DFT results

Crystal  System  Method  Remark  Theoretical intrinsic coercivity from the steepest slope of the polarization-reversal path, forward [MV/cm]  Intrinsic coercive field from the maximum slope of the switching path, backward [MV/cm]
Sc-doped wurtzite GaN with Sc on 50% of cation sites, confined to alternate (0001) planes  stress: 0, cell: Ga24Sc24N48, polarization switching: homogeneous, path: via layered hexagonal  DFT-r2SCAN  the same calculation in r2SCAN+rVV10 missed its lab check; real films switch at far lower fields  15.9  16.2
polar orthorhombic (Pca21) ZrO2 with Sc on 6.25% of the cation sites and compensating vacancies on 1.56% of the O sites  (111) film at +1% biaxial strain, one quasi-random Zr30Sc2O63 cell, uniform polarization reversal with the polar and spacer layers swapping roles  DFT-r2SCAN  the same calculation in r2SCAN+rVV10 missed its lab check; real films switch at far lower fields  7.4  6.6
substoichiometric polar Pca2_1 Hf0.25Zr0.75O2 with uncompensated oxygen vacancies occupying 1.56% of the O sublattice  zero stress, single Zr24Hf8O63 SQS, homogeneous polarization switching via the tetragonal phase  DFT-PBEsol  the same calculation in r2SCAN+rVV10 missed its lab check; real films switch at far lower fields  12.1  12.5
ZrO2 (polar orthorhombic Pca2₁) doped with Ca on 3.12% of the cation sublattice and charge-balanced by vacancies on 1.56% of O sites  (001) layer under equibiaxial strain of -3%, one Zr31CaO63 special quasi-random cell, domain-wall-free polarization reversal through the tetragonal phase  r2SCAN+rVV10  this method missed its lab check; real films switch at far lower fields  8.7  8.1
polar orthorhombic (Pca21) HfO2  (001) film at +2% biaxial strain, uniform polarization reversal with the polar and spacer layers swapping roles  DFT-PBEsol  the same calculation in r2SCAN+rVV10 missed its lab check; real films switch at far lower fields  46.1  25.3
B-doped wurtzite AlN with B on 4.17% of cation sites  (0001)-oriented film at +3% epitaxial strain, biaxial, one Al46B2N48 special quasirandom structure, uniform switching through the hexagonal layered (h-BN-type) phase  DFT (LDA)  the same calculation in r2SCAN+rVV10 missed its lab check; real films switch at far lower fields  23.5  23.5
HfO2 (polar orthorhombic Pca2₁) doped with Ba on 3.12% of the cation sublattice and charge-balanced by vacancies on 1.56% of O sites  (111)-oriented film at 0% epitaxial strain, biaxial, one Hf31BaO63 special quasirandom structure, uniform switching through the Pbcm phase, oxygen ions passing through the cation planes  r2SCAN+rVV10  this method missed its lab check; real films switch at far lower fields  20.0  18.2
polar orthorhombic (Pca21) HfO2 with Ti on 6.25% of the cation sites  (111) film at -3% biaxial strain, one quasi-random Hf30Ti2O64 cell, uniform polarization reversal through the tetragonal structure  r2SCAN+rVV10  this method missed its lab check; real films switch at far lower fields  11.6  12.1
ZrO2 (polar orthorhombic Pca2₁) doped with Gd on 6.25% of the cation sublattice and charge-balanced by vacancies on 1.56% of O sites  (111)-oriented film at +2% epitaxial strain, biaxial, one Zr30Gd2O63 special quasirandom structure, uniform switching through the Pbcm phase, oxygen ions passing through the cation planes  DFT-PBEsol  the same calculation in r2SCAN+rVV10 missed its lab check; real films switch at far lower fields  15.9  15.7
Hf0.5Zr0.5O2 (polar orthorhombic Pca2₁) doped with Y on 6.25% of the cation sublattice and charge-balanced by vacancies on 1.56% of O sites  biaxially strained (-3%) (001) film, single Hf15Zr15Y2O63 SQS, coherent polarization reversal by exchange of the polar and nonpolar spacer layers  DFT-PBEsol  the same calculation in r2SCAN+rVV10 missed its lab check; real films switch at far lower fields  9.9  7.8
polar orthorhombic (Pca21) HfO2 with Mg on 3.12% of the cation sites and compensating vacancies on 1.56% of the O sites  (111) film at +3% biaxial strain, one quasi-random Hf31MgO63 cell, uniform polarization reversal through the tetragonal structure  DFT (LDA)  the same calculation in r2SCAN+rVV10 missed its lab check; the tetragonal structure is no minimum here, so the path may pass by others; real films switch at far lower fields  9.1  9.6
Hf0.5Zr0.5O2, polar orthorhombic phase (Pca21)  biaxially strained (+2%) (111) film, single Hf16Zr16O64 SQS, coherent polarization reversal by exchange of the polar and nonpolar spacer layers  DFT-r2SCAN  the same calculation in r2SCAN+rVV10 missed its lab check; another path to the same state is lower; real films switch at far lower fields  11.2  11.3
polar orthorhombic (Pca21) ZrO2 with Gd on 12.5% of the cation sites, Si on 6.25% of the cation sites and compensating vacancies on 3.12% of the O sites  stress-free, one quasi-random Zr26Gd4Si2O62 cell, uniform polarization reversal with oxygen crossing the cation planes, through Pbcm  DFT (LDA)  the same calculation in r2SCAN+rVV10 missed its lab check; the polar phase is strongly distorted; real films switch at far lower fields  18.2  23.4
GaN (wurtzite), Zn content 8.33% and Nb content 4.17% of cation sites  fully relaxed, one Ga42Zn4Nb2N48 SQS, uniform switching through the layered hexagonal (P6_3/mmc) structure  DFT-PBEsol  the same calculation in r2SCAN+rVV10 missed its lab check; real films switch at far lower fields  31.7  32.6
Hf0.5Zr0.5O2 (polar orthorhombic Pca2₁) doped with Ga on 6.25% of the cation sublattice and charge-balanced by vacancies on 1.56% of O sites  (111) layer under equibiaxial strain of +1%, one Hf15Zr15Ga2O63 special quasi-random cell, domain-wall-free polarization reversal through the tetragonal phase  DFT (LDA)  the same calculation in r2SCAN+rVV10 missed its lab check; the tetragonal structure is distorted; real films switch at far lower fields  8.0  5.6
polar orthorhombic (Pca21) ZrO2 with Co on 6.25% of the cation sites and compensating vacancies on 3.12% of the O sites  stress-free, one quasi-random Zr30Co2O62 cell, uniform polarization reversal with the polar and spacer layers swapping roles  DFT (LDA)  the same calculation in r2SCAN+rVV10 missed its lab check; real films switch at far lower fields  11.2  6.0
Hf0.5Zr0.5O2 (polar orthorhombic Pca2₁) doped with Gd on 6.25% of the cation sublattice and charge-balanced by vacancies on 1.56% of O sites  (111) layer under equibiaxial strain of -1%, one Hf15Zr15Gd2O63 special quasi-random cell, domain-wall-free polarization reversal through the tetragonal phase  DFT (LDA)  the same calculation in r2SCAN+rVV10 missed its lab check; the tetragonal structure is distorted; real films switch at far lower fields  8.4  7.8
ZrO2 (polar orthorhombic Pca2₁) doped with Sr on 3.12% of the cation sublattice and charge-balanced by vacancies on 1.56% of O sites  biaxially strained (+2%) (001) film, single Zr31SrO63 SQS, coherent polarization reversal by exchange of the polar and nonpolar spacer layers  DFT-r2SCAN  the same calculation in r2SCAN+rVV10 missed its lab check; real films switch at far lower fields  21.5  15.7
polar Pca2₁ phase of Hf0.5Zr0.5O2 with 6.25 cat.% Y and F on 3.12% of anion sites  stress-free, one SQS (Hf15Zr15Y2O62F2), homogeneous switching, polar layers become spacers and spacers become polar  DFT-PBEsol  the same calculation in r2SCAN+rVV10 missed its lab check; real films switch at far lower fields  13.7  8.5
HfO2 in the polar orthorhombic Pca2_1 structure with Gd replacing 6.25% and Ti replacing 3.12% of the cations, charge-balanced by vacancies on 1.56% of the O sites  zero stress, single Hf29Gd2TiO63 SQS, homogeneous polarization switching via the tetragonal phase  DFT-r2SCAN  the same calculation in r2SCAN+rVV10 missed its lab check; the tetragonal structure is distorted; real films switch at far lower fields  13.2  16.1